DFT results

low-cristobalite SiO2 (101) facet terminated by single silanols at 4.9/nm², surface O atom (bonded to Si, and to Hf of the adsorbate; 0.3 Å below the adsorbate-free surface's top heavy atom) beside the adsorbed product of the step Hf-O-H* + LaCp3 → Hf-O-La(C5H5)2* + CpH (earlier: HfCl4 binds at O-H and loses Cl as HCl, then H2O replaces the grafted group's Cl with OH, releasing HCl (three times)), adsorbed at an areal density of 0.61/nm² / r2SCAN ΔSCF on r2SCAN+rVV10 geometries (remark: its lab check passed, but had no case like this; the product may have lower forms) / O 1s binding energy (referenced to the vacuum level of the adsorbate-free surface, calibrated to one measured line) 537.16 eV / ΔBE(O 1s) vs. the substrate peak -0.81 eV / initial-state component of the O 1s binding energy shift with respect to the substrate line -0.21 eV / relaxation contribution to the O 1s chemical shift with respect to the substrate peak -0.60 eV